* Pt2W (Immm), +1% biaxial strain parallel to (001): EAM (force field) lowest ω_opt(Γ) (< 0 if imaginary) 55.32 cm⁻¹
* Ga2BeTe3Se (P1): PBEsol CBM effective mass 0.47 m0
* CuSiTe3 (R-3): LDA electronic density of states near the Fermi level (within about 0.4 eV) 0.645 states/eV per atom
* Hf2C (P-3m1): RPA@r²SCAN formation enthalpy -0.68 eV/atom
* SnIn2S (I-42d): PET-OMat-S (machine-learned potential) volume 32.3 Å^3/atom
* GaAu3Ba2 (Pmm2): MS0 calculated VBM–CBM gap 0.00 eV
* SnAuCu (I4/mmm), +0.5% biaxial strain parallel to (001): PBEsol (remark: without LO-TO splitting) highest-frequency Γ mode without LO–TO splitting 182 cm⁻¹
* Mg2Pd3Sn2 (R3m): r2SCAN electronic density of states near the Fermi level (within about 0.2 eV) 0.368 states/eV per atom
* δ′-Ti2N, -3% biaxial strain parallel to (100): HSE06 electronic density of states near the Fermi level (within about 0.2 eV) 0.315 states/eV per atom, energy difference ΔE with respect to the unstrained lattice 31.20 meV atom⁻¹, average of the two in-plane principal stresses (tension taken as positive) -13.56 GPa
* B5N3PAs (Imm2), at a pressure of 6 GPa: PBEsol volume 8.1 Å^3/atom
* InVTiHfC (Pmmm): r2SCAN (remark: doubtful: the cell and its end members may not have kept one structure) HfTi2InC–HfV2InC mixing energy (P4/mmm endmembers as reference) -22.68 meV atom⁻¹
* Y10PN (P2/m), +2% biaxial strain parallel to (001): HISS calculated VBM–CBM gap 0.00 eV
* Ga3Ni4Mn (R-3m): PBEsol (remark: without LO-TO splitting) highest-frequency Γ mode without LO–TO splitting 250 cm⁻¹
* Al2Ru4NbTi (Pmm2): PBEsol lowest ω_opt(Γ) (< 0 if imaginary) 124.0 cm⁻¹
* In4P2AsSb (P-4m2): HSE06 calculated VBM–CBM gap 0.56 eV
* VFeCoGa (F-43m), +0.8% biaxial strain in the (001) plane: SCAN (remark: doubtful) calculated VBM–CBM gap 0.00 eV
* Zn2PSe4 (I-42m): PBEsol formation enthalpy -0.27 eV/atom
* CuIrSc2 (Fm-3m): PBEsol volume 16.3 Å^3/atom
* PbSi2Ge3 (P3m1), on the lattice of SnSi2Ge3: r2SCAN (remark: without LO-TO splitting) highest-frequency Γ mode without LO–TO splitting 397 cm⁻¹
* PbCdSn2Se4 (C2/m): PBEsol volume 25.9 Å^3/atom
* TlLaS2 (R-3m): PBEsol volume 28.0 Å^3/atom
* fcc Ir, under uniaxial strain of -0.8% in the [110] direction: r2SCAN room-temperature resistivity 4.6 μΩ cm [experimental value: unstrained Ir (Fm-3m): resistivity = 5.3 μΩ cm (293 K)]
* CdZn4Se5 (R3m): r2SCAN volume 23.9 Å^3/atom
* NbLi3O4 (Imm2): PBEsol (remark: without LO-TO splitting) highest-frequency Γ mode without LO–TO splitting 874 cm⁻¹